[r2SCAN] AlSiCN (R3m): theoretical band gap = 2.20 eV
[r²SCAN+rVV10] B8AsP (R3m), (0001) slab (remark: may be polar): surface energy σ = 2.74 J m-2
[HSE06] CdAlAsSe (R3m): theoretical minimum direct band gap = 1.94 eV, ρ = 4.78 g/cm³
[r2SCAN] BaCu2Ga2 (I4/mmm): ρ = 6.21 g/cm³, decomposition energy (negative if stable) = 75 meV atom⁻¹, cohesive energy per atom = 3.37 eV atom⁻¹, electronic density of states at the Fermi level N(EF) = 0.41 per eV per atom